Simulation summary

Q: What does transition-state theory on r2SCAN+rVV10 give for the reaction [C4H9S]* + MoO2Cl2 → Cl* + [C4H9S]MoO2Cl at a full inhibitor layer of butanethiol (bound by BuSH → C4H9S* + ½ H2; 5.7 per nm²) on Ru(0001) + (2×2)-O_hcp at θ = 1/4 (1.76 nm² supercell, gas pressure 10 Pa) (remark: not checked against measurements; from a constrained structure, not a true saddle; the top may be a constrained point on the way into the layer; with estimated vibrations)?
A: The log10(net TOF / s⁻¹) at 250 °C, without competing reactions is -15.2, the log10(net TOF / s⁻¹) at 400 °C, without competing reactions is -11.7 and the log10(net TOF / s⁻¹) at 550 °C, without competing reactions is -9.5.

Q: What does transition-state theory on r2SCAN+rVV10 give for the reaction [CH3O]* + Mo(cht)(CO)3 → [CH3O]Mo(cht)(CO)2* + CO (Mo(cht)(CO)3 = tricarbonyl(cycloheptatriene)molybdenum) at a full inhibitor layer of trimethoxy(propyl)silane (bound by Si(nPr)(OMe)3 → SiC5H13O2* + CH3O*; 1.7 per nm²), less one molecule per cell, on TiN(100) (clean surface) (1.78 nm² supercell, gas pressure 10 Pa) (remark: not checked against measurements; a spectator ligand has slipped on or left its metal; an unconfirmed saddle; the separated products may be too high; with estimated vibrations)?
A: The log10(net TOF / s⁻¹) at 150 °C, without competing reactions is -8.8, the log10(net TOF / s⁻¹) at 250 °C, without competing reactions is -3.9 and the log10(net TOF / s⁻¹) at 350 °C, without competing reactions is -0.7.

Task: estimate the transition-state theory on optB88-vdW//r2SCAN+rVV10 result for the reaction O-H* + LaCp3 → O-La(C5H5)2* + CpH (LaCp3 = tris(cyclopentadienyl)lanthanum) at a full inhibitor layer of (dimethylamino)trimethylsilane (bound by SiMe3(NMe2) + H* → SiC3H9* + C2H7N; 2.5 per nm²), less one molecule per cell, on amorphous HfO₂ surface bearing 6.7 OH groups per nm² (1.19 nm² supercell, gas pressure 10 Pa) (remark: not checked against measurements; one patch of a glass that a learned potential made; with estimated vibrations).
Answer: log10(net TOF / s⁻¹) at 150 °C, without competing reactions 0.8, log10(net TOF / s⁻¹) at 250 °C, without competing reactions 2.2 and log10(net TOF / s⁻¹) at 350 °C, without competing reactions 1.5

Task: estimate the transition-state theory on optB88-vdW//r2SCAN+rVV10 result for the reaction Ru(EtCp)2 → C14H17Ru* + H* (by C-H scission; Ru(EtCp)2 = bis(ethylcyclopentadienyl)ruthenium) at a full inhibitor layer of butanethiol (bound by BuSH → C4H9S* + ½ H2; 5.9 per nm²), less one molecule per cell, on clean Cu(100) (1.01 nm² supercell, gas pressure 10 Pa) (remark: not checked against measurements; a higher saddle may lie on the way; a surface atom is drawn up, over an unknown barrier; assumes that the H is carried off; crowded by its periodic images; the reference layer relaxed to a lower form; with estimated vibrations).
Answer: log10(net TOF / s⁻¹) at 150 °C, without competing reactions -16.6, log10(net TOF / s⁻¹) at 250 °C, without competing reactions -13.6 and log10(net TOF / s⁻¹) at 350 °C, without competing reactions -11.5

Task: estimate the transition-state theory on r2SCAN+rVV10 result for the reaction Mo(cht)(CO)3 → C10H7MoO3* + H* (by C-H scission; Mo(cht)(CO)3 = tricarbonyl(cycloheptatriene)molybdenum) at a full inhibitor layer of aniline (bound by aniline → C6H6N* + ½ H2; 2.7 per nm²), less one molecule per cell, on clean W(110) (1.48 nm² supercell, gas pressure 10 Pa) (remark: not checked against measurements; assumes that the H is carried off; with estimated vibrations).
Answer: log10(net TOF / s⁻¹) at 150 °C, without competing reactions 4.2, log10(net TOF / s⁻¹) at 250 °C, without competing reactions 4.1 and log10(net TOF / s⁻¹) at 350 °C, without competing reactions 4.1

Task: estimate the transition-state theory on optB88-vdW//r2SCAN+rVV10 result for the reaction Ru(tmm)(CO)3 → Ru(tmm)(CO)2* + CO (Ru(tmm)(CO)3 = tricarbonyl(trimethylenemethane)ruthenium) at a full inhibitor layer of butylphosphonic acid (bound by BuPO3H2 → PC4H10O3* + H*; 2.8 per nm²) on native oxide of Co metal (wurtzite CoO(0001) model, 5.7 bridging OH groups per nm²) (1.40 nm² supercell, gas pressure 10 Pa) (remark: not checked against measurements; a product has no bond to the surface, and might desorb; this method nearly closes the oxide's gap; with estimated vibrations).
Answer: log10(net TOF / s⁻¹) at 150 °C, without competing reactions -17.7, log10(net TOF / s⁻¹) at 250 °C, without competing reactions -14.4 and log10(net TOF / s⁻¹) at 350 °C, without competing reactions -12.2

Q: What does transition-state theory on optB88-vdW//r2SCAN+rVV10 give for the reaction [C2H6N]* + Ru(EtCp)2 → EtCp* + [C2H6N]Ru(EtCp) (Ru(EtCp)2 = bis(ethylcyclopentadienyl)ruthenium) at a full inhibitor layer of (dimethylamino)trimethylsilane (bound by SiMe3(NMe2) → SiC3H9* + C2H6N*; 1.1 per nm²) on Mo(110) with a (2×1) array of threefold-coordinated O adatoms at a coverage of 0.5 ML (1.82 nm² supercell, gas pressure 10 Pa) (remark: not checked against measurements; a structure isn't fully relaxed; from a constrained structure, not a true saddle; the products lie above the transition state; with estimated vibrations)?
A: The log10(net TOF / s⁻¹) at 150 °C, without competing reactions is -31.3, the log10(net TOF / s⁻¹) at 250 °C, without competing reactions is -24.7 and the log10(net TOF / s⁻¹) at 350 °C, without competing reactions is -20.2.

Q: What does transition-state theory on rev-vdW-DF2//r2SCAN+rVV10 give for the reaction Mo(CO)6 → Mo(CO)5* + CO on SiO₂(101) (α-cristobalite, 4.9 single SiOH/nm²) (1.63 nm² supercell, gas pressure 10 Pa) (remark: this method missed its lab check on sticking probabilities)?
A: The log10(net TOF / s⁻¹) at 150 °C, without competing reactions is -11.3, the log10(net TOF / s⁻¹) at 250 °C, without competing reactions is -9.1, the log10(net TOF / s⁻¹) at 350 °C, without competing reactions is -7.6 and the log10(net TOF / s⁻¹) at 450 °C, without competing reactions is -6.5.

Q: What does transition-state theory on HSE06-D3(BJ)//r2SCAN+rVV10 give for the reaction Mo(C6H6)(C6H6·H)* + H2 → MoH(C6H6)(C6H6·H)* + H* (with that H on an atom that held the fragment) on β-Si3N4(0001) with 6.0 OH and 6.0 NH per nm², carrying the product of O-H* + Mo(C6H6)2 → O-Mo(C6H6)(C6H6·H)* (1.50 nm² supercell, gas pressure 10 Pa) (remark: not checked against measurements; a by-product's leaving isn't counted; a higher saddle may lie on the way; a lower path may exist; a product has no bond to the surface, and might desorb; other bonds change too; the product can fall back, so it assumes a further step that takes 1 s; the slab has a lower form; with estimated vibrations)?
A: The log10(net TOF / s⁻¹) at 150 °C, without competing reactions is -8.2, the log10(net TOF / s⁻¹) at 250 °C, without competing reactions is -6.1, the log10(net TOF / s⁻¹) at 350 °C, without competing reactions is -6.1 and the log10(net TOF / s⁻¹) at 450 °C, without competing reactions is -6.8.